DFT results

| formula | case | theory | shortest Cu–Mo interatomic distance involving the solute [angstrom] | Bader charge of the Cu solute [e] | volume of the Voronoi polyhedron around the Cu solute [Å³] |
|---|---|---|---|---|---|
| Cu in the Σ5 (001) twist grain boundary of BCC Mo | most stable site, one solute atom per 0.99 nm² | r2SCAN | 2.53 | -0.55 | 15.1 |